Relaxed structures from a DFT study of Te on Si's site next to Te on Si's site in Si (Fd-3m)

They can include metastable forms and reference structures, such as a clean host or a free molecule. Learned potentials proposed many of the starting structures, and made any amorphous part.

A periodic cell (Si254Te2), relaxed in r2SCAN:
256
Lattice="-10.8885 10.8885 10.8885 10.8885 -10.8885 10.8885 10.8885 10.8885 -10.8885" pbc="T T T"
Si 14.945 6.764 -6.765
Si 9.504 12.253 -6.801
Si 12.083 9.419 -6.64
Si 13.613 8.146 -5.406
Si 8.153 8.164 -5.438
Si 10.822 10.913 -5.378
Si 8.154 13.618 -5.436
Si 9.524 4.079 -4.08
Si 6.798 6.803 -4.079
Si 12.238 6.79 -4.062
Si 6.799 12.246 -4.08
Si 9.488 9.517 -4.045
Si 10.892 2.723 -2.72
Si 16.331 2.711 -2.713
Si 8.163 5.444 -2.72
Si 13.614 5.434 -2.713
Si 5.439 8.166 -2.72
Si 10.882 8.164 -2.71
Si 2.721 10.889 -2.721
Si 8.143 10.888 -2.7
Si 5.442 13.607 -2.723
Si 4.057 1.401 -1.402
Si 14.969 1.356 -1.356
Si 6.804 4.079 -1.36
Si 12.251 4.08 -1.357
Si 17.687 4.087 -1.363
Si 4.081 6.806 -1.361
Si 9.523 6.803 -1.355
Si 14.969 6.806 -1.36
Si 1.365 9.529 -1.356
Si 12.245 9.523 -1.354
Si 4.081 12.249 -1.361
Si 9.523 12.246 -1.356
Si 6.802 14.969 -1.359
Si 4.073 17.612 -1.443
Si 6.792 9.523 -1.348
Si 2.497 18.826 -0.229
Si 10.889 0.002 -0.002
Si 16.329 -0.003 0.001
Si 8.187 2.737 -0.003
Si 13.609 2.719 0.003
Si 19.042 2.728 -0.002
Si 2.725 2.76 -0.02
Si 16.328 5.446 0
Si 5.448 5.451 -0.005
Si 10.898 5.453 0.001
Si 2.724 8.169 0.001
Si 8.164 8.166 0.004
Si 0.002 10.889 0.003
Si 5.439 10.89 0.004
Si 10.887 10.887 0.004
Si 2.719 13.609 -0.002
Si 8.167 13.607 0.002
Si 1.195 1.526 1.253
Si 20.396 -1.36 1.362
Si 6.846 1.401 1.387
Si 12.249 1.359 1.362
Si 17.686 1.364 1.357
Si 4.081 4.102 1.363
Si 9.545 4.095 1.36
Si 14.968 4.084 1.36
Si 1.357 6.812 1.357
Si 6.804 6.806 1.363
Si 12.253 6.81 1.363
Si -1.362 9.53 1.36
Si 4.085 9.527 1.359
Si 9.526 9.527 1.364
Si 1.362 12.25 1.362
Si 6.804 12.249 1.362
Si 4.086 14.966 1.358
Si 1.32 17.652 1.387
Si 10.889 -2.724 2.725
Si 16.329 -2.721 2.719
Si 8.182 0.005 2.727
Si 13.608 -0.008 2.714
Si 19.038 0.001 2.724
Si 10.892 2.724 2.722
Si 16.328 2.722 2.721
Si -0.067 2.788 2.747
Si 5.464 2.76 2.719
Si 13.61 5.445 2.723
Si 2.72 5.46 2.724
Si 8.176 5.453 2.718
Si -0.001 8.171 2.721
Si 5.443 8.169 2.719
Si 10.891 8.169 2.723
Si -2.724 10.888 2.723
Si 2.73 10.89 2.714
Si 8.164 10.889 2.722
Si -0.003 13.606 2.722
Si 5.445 13.609 2.725
Si 2.716 16.316 2.727
Si -0.039 19.034 2.719
Te 2.65 0.071 2.794
Si 14.969 -4.078 4.079
Si 12.249 -1.361 4.082
Si 17.686 -1.365 4.087
Si 6.846 -1.336 4.124
Si 14.97 1.345 4.068
Si 9.537 1.365 4.088
Si 1.356 4.106 4.087
Si 6.819 4.104 4.094
Si 12.249 4.083 4.081
Si 17.688 4.086 4.08
Si -1.365 6.81 4.08
Si 4.086 6.812 4.087
Si 9.529 6.809 4.081
Si -4.084 9.528 4.083
Si 1.376 9.528 4.068
Si 6.799 9.529 4.079
Si -1.362 12.249 4.081
Si 4.082 12.25 4.082
Si 9.527 12.247 4.083
Si 1.356 14.962 4.088
Si -1.383 17.679 4.094
Si 4.19 1.526 4.249
Si 10.892 -5.443 5.446
Si 16.331 -5.435 5.434
Si 13.609 -2.72 5.441
Si 10.892 0 5.447
Si 16.328 -0.002 5.445
Si 8.169 2.723 5.446
Si 13.607 2.697 5.419
Si 10.886 5.446 5.44
Si 16.33 5.443 5.441
Si -2.721 8.168 5.441
Si 2.723 8.171 5.445
Si 8.157 8.167 5.434
Si 13.607 8.164 5.443
Si -5.443 10.891 5.443
Si 0.025 10.891 5.419
Si 5.441 10.889 5.441
Si 10.885 10.888 5.44
Si -2.725 13.612 5.44
Si 2.721 13.606 5.447
Si 8.164 13.607 5.446
Si -0.002 16.329 5.446
Si 8.187 -2.726 5.46
Si 5.464 -0.003 5.482
Si 2.697 2.788 5.51
Si -0.009 5.455 5.452
Si 5.446 5.456 5.45
Si 5.447 16.312 5.46
Si 9.524 -6.803 6.802
Si 6.804 -4.083 6.802
Si 12.251 -4.079 6.803
Si 4.081 -1.36 6.824
Si 9.545 -1.362 6.818
Si 14.968 -1.362 6.806
Si 1.356 1.365 6.828
Si 6.819 1.371 6.826
Si 12.249 1.359 6.805
Si 14.976 4.041 6.763
Si -1.366 4.087 6.809
Si 4.093 4.121 6.844
Si 9.53 4.086 6.808
Si -4.086 6.807 6.802
Si 1.364 6.81 6.809
Si 6.807 6.811 6.809
Si 12.25 6.798 6.799
Si -1.32 9.522 6.763
Si 4.083 9.53 6.806
Si 9.514 9.526 6.787
Si -4.077 12.248 6.799
Si 1.362 12.249 6.805
Si 6.801 12.247 6.803
Si 4.083 14.953 6.818
Si 13.606 5.382 8.104
Si 10.872 8.163 8.145
Si -2.661 10.892 8.104
Si -5.442 13.626 8.145
Si 8.163 -5.442 8.166
Si 13.614 -5.435 8.156
Si 5.448 -2.727 8.173
Si 10.898 -2.721 8.175
Si 2.72 0.002 8.182
Si 8.176 -0.005 8.176
Si -0.009 2.73 8.178
Si 5.446 2.728 8.179
Si 10.886 2.718 8.168
Si -2.729 5.45 8.172
Si 8.166 5.446 8.169
Si 2.721 5.466 8.189
Si -5.444 8.166 8.168
Si 0.003 8.168 8.165
Si 5.443 8.17 8.168
Si 2.721 10.888 8.168
Si 8.156 10.884 8.156
Si -4.002 9.537 9.446
Si 12.238 -6.784 9.513
Si 9.523 -4.077 9.525
Si 6.804 -1.359 9.529
Si 4.086 1.364 9.535
Si 9.529 1.359 9.531
Si 1.364 4.086 9.533
Si 6.807 4.087 9.534
Si 12.25 4.077 9.521
Si -1.359 6.807 9.53
Si 4.086 6.818 9.54
Si 9.531 6.806 9.528
Si 1.361 9.528 9.528
Si 6.803 9.529 9.528
Si 12.208 9.553 9.486
Si -1.356 12.248 9.521
Si 9.506 12.26 9.513
Si -5.217 11.112 10.66
Si 10.882 -5.432 10.886
Si 2.724 -2.721 10.892
Si 8.164 -2.718 10.889
Si 5.443 -0.003 10.892
Si 2.723 2.722 10.893
Si 8.157 2.711 10.89
Si -5.444 5.445 10.888
Si 0.003 5.443 10.89
Si 5.443 5.446 10.893
Si 10.872 5.423 10.885
Si -2.724 8.166 10.888
Si 2.72 8.17 10.893
Si 8.159 8.161 10.884
Si 10.85 10.885 10.868
Te -6.321 9.042 11.765
Si 9.488 -6.767 12.239
Si 6.792 -4.071 12.246
Si 4.085 -1.363 12.25
Si -1.32 4.041 12.245
Si 9.514 4.065 12.249
Si -1.356 9.524 12.246
Si 4.082 9.525 12.247
Si 1.376 1.345 12.251
Si 6.799 1.356 12.251
Si 4.083 4.084 12.252
Si -4.002 6.723 12.259
Si 1.361 6.806 12.251
Si 6.803 6.806 12.251
Si 8.143 -5.422 13.611
Si 5.439 -2.718 13.612
Si 2.73 -0.008 13.612
Si 0.025 2.697 13.613
Si 5.441 2.719 13.612
Si -2.661 5.382 13.614
Si 2.721 5.445 13.611
Si 8.156 5.434 13.606
Si -5.216 7.938 13.834
Si 4.081 -4.083 14.971
Si 1.362 -1.361 14.972
Si 4.082 1.359 14.972
Si -4.077 4.077 14.97
Si 1.362 4.083 14.971
Si 6.801 4.08 14.97
Si -1.356 6.798 14.97
Si 2.721 2.724 16.328
Si 4.086 -1.365 17.688
Si 1.356 1.365 17.684
Si 4.083 4.095 17.676
Si 2.716 0.005 19.039
Si -0.002 2.723 19.051
